orthorhombic FeNi₂Ge₃(121) slab (No. 62) / GGA-PBEsol / work function: 4.61 eV
cubic V₂SiO₄ (No. 227) / r2SCAN+U / lead of the best altermagnetic order over the best other: -7.4 meV per magnetic atom
trigonal Ge₂Bi₅ (No. 143) / r2SCAN+rVV10 / density: 8.60 g/cm³ / energy above competing phases: 56 meV/atom / cohesive energy: 2.92 eV/atom
monoclinic AgSbSe(110) slab (No. 14) / r2SCAN+rVV10 / surface energy: 0.35 J/m2
orthorhombic MgAl₂Se₄(100) slab (No. 62) / r2SCAN+rVV10 / ionization energy: 6.35 eV
hexagonal Ca₂NiZn₂P₃ (No. 194) / PBEsol+DMFT at 600 K with a fixed double counting / magnetic ions' share of the states at the poorer edge of the gap by DMFT, taken as 0 if there is no gap or a wide band sets it: 0.00 %
orthorhombic FeCo₂B(122) slab (No. 62) / r²SCAN / work function: 4.68 eV
monoclinic Sr₂MgAlN₃ (No. 14) / r²SCAN / formation energy: -1.08 eV/atom
monoclinic SrCaCrTiO₆ (No. 7), gap: own, wavelength: 589, thickness: 500 / r2SCAN+U with independent particles and r2SCAN+U's gap, at long wavelengths / long-wave refractive index by independent particles: 2.64 / long-wave birefringence by independent particles: 0.077
cubic Nb₆InBi (No. 200) / r2SCAN+rVV10 / largest atomic moment: 0.07 μB / magnetisation: 0.06 T / size of the spin polarisation at Fermi level: 11 %
hexagonal MnZr₃N₅ (No. 194) / r²SCAN / density: 6.14 g/cm³ / energy above competing phases: 80 meV/atom / cohesive energy: 6.37 eV/atom / states at Fermi level: 0.05 per eV per atom
monoclinic NiCrO₂ (No. 11) / r2SCAN+U / formation energy: -1.59 eV/atom